PBEsol gives half-Heusler NbCoGe a min. optical phonon freq. at Γ (imag. as negative) of 235.0 cm^-1.

r2SCAN+D3(BJ) predicts that CuAsO2 (P-1) has a min. optical phonon freq. at Γ (imag. as negative) of 68.40 cm^-1.

PET-MAD-S 1.6 (machine-learned potential) predicts that Fr₂ThI₆ (P-3m1, #164) has a min. optical phonon freq. at Γ (imag. as negative) of 13.16 cm^-1.

PBEsol predicts that Fe₃PdNi₆ (P2₁/m, #11) has a min. optical phonon freq. at Γ (imag. as negative) of 103.3 cm^-1.

EAM (force field) predicts that Fe₂CoPt₃ (P2/m, #10) has a min. optical phonon freq. at Γ (imag. as negative) of 59.09 cm^-1.

PBEsol gives Ru2AgCu3 (Amm2) a min. optical phonon freq. at Γ (imag. as negative) of 63.44 cm^-1.

PBEsol predicts that In₂GaAlS₆ (C2/c, #15) has a min. optical phonon freq. at Γ (imag. as negative) of 41.27 cm^-1.

PBEsol predicts that Nb₄Ru (C2/m, #12) has a min. optical phonon freq. at Γ (imag. as negative) of 135.7 cm^-1.

PBEsol gives Mg₅Ag₄Cu (P4/mmm, #123) a min. optical phonon freq. at Γ (imag. as negative) of 57.03 cm^-1.

PBEsol predicts that Hf₃PTe₃ (P2₁/m, #11) has a min. optical phonon freq. at Γ (imag. as negative) of 37.32 cm^-1.

PBEsol predicts that ZrRuRhGa (F-43m, #216) has a min. optical phonon freq. at Γ (imag. as negative) of 182.1 cm^-1.

r2SCAN gives BaMnRhP₂ (I-4m2, #119) a min. optical phonon freq. at Γ (imag. as negative) of 84.73 cm^-1.

PET-OMat-S (machine-learned potential) gives ZrIrNiAl (F-43m, #216) a min. optical phonon freq. at Γ (imag. as negative) of 102.5 cm^-1.

PBEsol predicts that V₅Mo₃ (P4/mmm, #123) has a min. optical phonon freq. at Γ (imag. as negative) of 36.64 cm^-1.

SevenNet-0 (machine-learned potential) predicts that RuRh4 (I4/m) has a min. optical phonon freq. at Γ (imag. as negative) of -61.11 cm^-1.

PBEsol predicts that Hf2Ti4In2C (I4/mmm) has a min. optical phonon freq. at Γ (imag. as negative) of -78.85 cm^-1.